kesterite Cu2ZnSiS4 [I-4], on the lattice of Cu2ZnGeS4 / DFT (r2SCAN) / elastic modulus C13: 58.48 GPa / elastic modulus C33: 109.3 GPa / elastic modulus C44: 51.65 GPa / Poisson's ratio ν_H in the Hill approximation: 0.279 / longitudinal acoustic velocity (polycrystalline average): 5.657 km s⁻¹ / transverse sound velocity v_t of the polycrystalline aggregate: 3.132 km s⁻¹
LaNbP2 [R-3m], on the lattice of LaHfP2 / DFT-PBEsol / elastic modulus C13: 66.77 GPa / elastic modulus C33: 163.7 GPa / elastic modulus C44: 84.14 GPa / Poisson's ratio ν_H in the Hill approximation: 0.241 / longitudinal acoustic velocity (polycrystalline average): 5.484 km s⁻¹ / transverse sound velocity v_t of the polycrystalline aggregate: 3.201 km s⁻¹
rhombohedral BiInK2I6 [R3] / DFT-PBEsol / elastic modulus C13: 11.66 GPa / elastic modulus C33: 14.27 GPa / elastic modulus C44: 7.02 GPa / Poisson's ratio ν_H in the Hill approximation: 0.364 / longitudinal acoustic velocity (polycrystalline average): 2.118 km s⁻¹ / transverse sound velocity v_t of the polycrystalline aggregate: 0.979 km s⁻¹
ZrTe2 [R-3m] / rev-vdW-DF2 / elastic modulus C13: 11.10 GPa / elastic modulus C33: 35.80 GPa / elastic modulus C44: 4.68 GPa / Poisson's ratio ν_H in the Hill approximation: 0.294
Rh2CoAl3 [P4/mmm] / DFT (r2SCAN) / elastic modulus C13: 131.5 GPa / elastic modulus C33: 350.9 GPa / elastic modulus C44: 132.0 GPa / maximum site-projected spin moment: 0.665 μB / Poisson's ratio ν_H in the Hill approximation: 0.252 / longitudinal acoustic velocity (polycrystalline average): 6.957 km s⁻¹
rhombohedral IrKSe2 [R-3m], on the lattice of KIrS2 / DFT-PBEsol / elastic modulus C13: 87.07 GPa / elastic modulus C33: 109.1 GPa / elastic modulus C44: 59.50 GPa / Poisson's ratio ν_H in the Hill approximation: 0.327 / longitudinal acoustic velocity (polycrystalline average): 4.539 km s⁻¹ / transverse sound velocity v_t of the polycrystalline aggregate: 2.301 km s⁻¹
tetragonal PdTa [P4/nmm] / vdW-DF3-opt1 / elastic modulus C13: 175.1 GPa / elastic modulus C33: 304.3 GPa / elastic modulus C44: 117.9 GPa / Poisson's ratio ν_H in the Hill approximation: 0.369
tetragonal Li2BaO2 [I41/amd] / WC / elastic modulus C13: 50.09 GPa / elastic modulus C33: 136.7 GPa / elastic modulus C44: 28.49 GPa / Poisson's ratio ν_H in the Hill approximation: 0.299 / longitudinal acoustic velocity (polycrystalline average): 5.228 km s⁻¹ / transverse sound velocity v_t of the polycrystalline aggregate: 2.799 km s⁻¹
tetragonal MgCd4S5 [I-4m2] / DFT (r2SCAN) / elastic modulus C13: 54.79 GPa / elastic modulus C33: 72.94 GPa / elastic modulus C44: 26.85 GPa / Poisson's ratio ν_H in the Hill approximation: 0.367 / longitudinal acoustic velocity (polycrystalline average): 4.478 km s⁻¹ / transverse sound velocity v_t of the polycrystalline aggregate: 2.051 km s⁻¹
InAlPAs [P3m1] / DFT-PBEsol / elastic modulus C13: 37.13 GPa / elastic modulus C33: 140.4 GPa / elastic modulus C44: 27.44 GPa / Poisson's ratio ν_H in the Hill approximation: 0.290 / Vickers hardness H_V from an empirical formula: 5.077 GPa / longitudinal acoustic velocity (polycrystalline average): 5.149 km s⁻¹
rhombohedral VMn3Ag3Te8 [R-3m] / DFT (r2SCAN) / elastic modulus C13: 41.14 GPa / elastic modulus C33: 65.64 GPa / elastic modulus C44: 19.28 GPa / maximum site-projected spin moment: 4.195 μB / Poisson's ratio ν_H in the Hill approximation: 0.345 / longitudinal acoustic velocity (polycrystalline average): 3.270 km s⁻¹
BaMnAs [P4/nmm], at 4.5 GPa / hybrid DFT (HSE06) (remark: doubtful: it relaxed to a cell whose proportions differ from the given one's by over 8%) / elastic modulus C13: 28.36 GPa / elastic modulus C33: 63.25 GPa / elastic modulus C44: 1.28 GPa / maximum site-projected spin moment: 4.327 μB / Poisson's ratio ν_H in the Hill approximation: 0.369
hexagonal NiPtBa2Sb2 [P-6m2] / DFT (r2SCAN) / elastic modulus C13: 31.02 GPa / elastic modulus C33: 79.11 GPa / elastic modulus C44: 25.40 GPa / maximum site-projected spin moment: 0.412 μB / Poisson's ratio ν_H in the Hill approximation: 0.310 / longitudinal acoustic velocity (polycrystalline average): 3.567 km s⁻¹
trigonal Pb2SrTe3 [P-3m1] / DFT-PBEsol / elastic modulus C13: 32.92 GPa / elastic modulus C33: 60.58 GPa / elastic modulus C44: 38.32 GPa / median optical transition energy E_med: 2.825 eV / Poisson's ratio ν_H in the Hill approximation: 0.262 / longitudinal acoustic velocity (polycrystalline average): 3.201 km s⁻¹
hexagonal CuEu [P63/mmc] / DFT-PBEsol / elastic modulus C13: 16.24 GPa / elastic modulus C33: 24.70 GPa / elastic modulus C44: 11.04 GPa / maximum site-projected spin moment: 6.864 μB / Poisson's ratio ν_H in the Hill approximation: 0.292 / longitudinal acoustic velocity (polycrystalline average): 2.557 km s⁻¹
trigonal RhBaO6Br [P312] / DFT (r2SCAN) / elastic modulus C13: 52.32 GPa / elastic modulus C33: 135.7 GPa / elastic modulus C44: 36.33 GPa / Poisson's ratio ν_H in the Hill approximation: 0.315 / longitudinal acoustic velocity (polycrystalline average): 5.508 km s⁻¹ / transverse sound velocity v_t of the polycrystalline aggregate: 2.865 km s⁻¹
rhombohedral CuPtBa2 [R3m] / DFT (r2SCAN) / elastic modulus C13: 5.65 GPa / elastic modulus C33: 22.86 GPa / elastic modulus C44: 1.85 GPa / Poisson's ratio ν_H in the Hill approximation: 0.343
rhombohedral MgTe [R-3m] / r2SCAN+D3(BJ) / elastic modulus C13: 5.59 GPa / elastic modulus C33: 21.59 GPa / elastic modulus C44: 5.20 GPa / Poisson's ratio ν_H in the Hill approximation: 0.311
La2AlTe [R-3m] / DFT (r2SCAN) / elastic modulus C13: 41.47 GPa / elastic modulus C33: 82.73 GPa / elastic modulus C44: 42.46 GPa / Poisson's ratio ν_H in the Hill approximation: 0.299 / longitudinal acoustic velocity (polycrystalline average): 3.855 km s⁻¹ / transverse sound velocity v_t of the polycrystalline aggregate: 2.063 km s⁻¹
rhombohedral Ca3TeO6 [R-3] / DFT-PBEsol / elastic modulus C13: 58.00 GPa / elastic modulus C33: 181.3 GPa / elastic modulus C44: 57.11 GPa / Poisson's ratio ν_H in the Hill approximation: 0.271 / longitudinal acoustic velocity (polycrystalline average): 6.686 km s⁻¹ / transverse sound velocity v_t of the polycrystalline aggregate: 3.749 km s⁻¹
LaSb2O4Cl [P4/mmm] / DFT (r2SCAN) / elastic modulus C13: 33.54 GPa / elastic modulus C33: 97.28 GPa / elastic modulus C44: 9.75 GPa / Poisson's ratio ν_H in the Hill approximation: 0.327 / longitudinal acoustic velocity (polycrystalline average): 4.429 km s⁻¹ / transverse sound velocity v_t of the polycrystalline aggregate: 2.245 km s⁻¹
tetragonal BiInPd2Zr2 [I-42d] / DFT-PBEsol / elastic modulus C13: 90.63 GPa / elastic modulus C33: 180.7 GPa / elastic modulus C44: 58.14 GPa / Poisson's ratio ν_H in the Hill approximation: 0.310 / longitudinal acoustic velocity (polycrystalline average): 4.563 km s⁻¹ / transverse sound velocity v_t of the polycrystalline aggregate: 2.394 km s⁻¹
RbAlAsH [P63mc], on the lattice of RbAlPH / DFT-PBEsol / elastic modulus C13: 26.26 GPa / elastic modulus C33: 62.88 GPa / elastic modulus C44: 26.91 GPa / Poisson's ratio ν_H in the Hill approximation: 0.273 / longitudinal acoustic velocity (polycrystalline average): 4.721 km s⁻¹ / transverse sound velocity v_t of the polycrystalline aggregate: 2.636 km s⁻¹
rhombohedral YBr3 [R-3] / r2SCAN+D3(BJ) / elastic modulus C13: 3.35 GPa / elastic modulus C33: 17.75 GPa / elastic modulus C44: 4.36 GPa / Poisson's ratio ν_H in the Hill approximation: 0.273
CsIrS2 [P63/mmc] / DFT (r2SCAN) / elastic modulus C13: 40.74 GPa / elastic modulus C33: 101.8 GPa / elastic modulus C44: 35.15 GPa / Poisson's ratio ν_H in the Hill approximation: 0.261 / longitudinal acoustic velocity (polycrystalline average): 4.302 km s⁻¹ / transverse sound velocity v_t of the polycrystalline aggregate: 2.445 km s⁻¹
rhombohedral Mo2Ba6N6O [R-3] / DFT-PBEsol / elastic modulus C13: 43.97 GPa / elastic modulus C33: 59.31 GPa / elastic modulus C44: 26.52 GPa / Poisson's ratio ν_H in the Hill approximation: 0.307 / longitudinal acoustic velocity (polycrystalline average): 3.931 km s⁻¹ / transverse sound velocity v_t of the polycrystalline aggregate: 2.076 km s⁻¹
tetragonal BiMnLi [P4/nmm] / DFT (r2SCAN) (remark: not the ground state) / elastic modulus C13: 20.40 GPa / elastic modulus C33: 50.98 GPa / elastic modulus C44: 21.57 GPa / maximum site-projected spin moment: 4.626 μB / orbital moment m_orb of the most strongly magnetic element: 0.037 μB / Poisson's ratio ν_H in the Hill approximation: 0.246
Mg2AsBiO6 [R3] / DFT (r2SCAN) / elastic modulus C13: 88.95 GPa / elastic modulus C33: 211.2 GPa / elastic modulus C44: 67.47 GPa / Poisson's ratio ν_H in the Hill approximation: 0.293 / longitudinal acoustic velocity (polycrystalline average): 6.184 km s⁻¹ / transverse sound velocity v_t of the polycrystalline aggregate: 3.345 km s⁻¹
tetragonal Fe3RhTa4 [P4/mmm] / DFT (r2SCAN) / elastic modulus C13: 174.6 GPa / elastic modulus C33: 315.9 GPa / elastic modulus C44: 65.87 GPa / maximum site-projected spin moment: 1.918 μB / Poisson's ratio ν_H in the Hill approximation: 0.363 / longitudinal acoustic velocity (polycrystalline average): 4.713 km s⁻¹
tetragonal Pt4Fe3Si [I4/mmm] / DFT (r2SCAN) / elastic modulus C13: 159.2 GPa / elastic modulus C33: 321.4 GPa / elastic modulus C44: 65.28 GPa / maximum site-projected spin moment: 3.281 μB / Poisson's ratio ν_H in the Hill approximation: 0.357 / longitudinal acoustic velocity (polycrystalline average): 4.600 km s⁻¹
tetragonal AgAuLu [I4mm] / DFT (r2SCAN) / elastic modulus C13: 76.49 GPa / elastic modulus C33: 192.6 GPa / elastic modulus C44: 43.71 GPa / Poisson's ratio ν_H in the Hill approximation: 0.319 / longitudinal acoustic velocity (polycrystalline average): 3.502 km s⁻¹ / transverse sound velocity v_t of the polycrystalline aggregate: 1.807 km s⁻¹
rhombohedral Sr2SbI [R-3m] / hybrid DFT (HSE06) / elastic modulus C13: 13.65 GPa / elastic modulus C33: 31.74 GPa / elastic modulus C44: 12.32 GPa / Poisson's ratio ν_H in the Hill approximation: 0.255 / longitudinal acoustic velocity (polycrystalline average): 3.061 km s⁻¹ / transverse sound velocity v_t of the polycrystalline aggregate: 1.756 km s⁻¹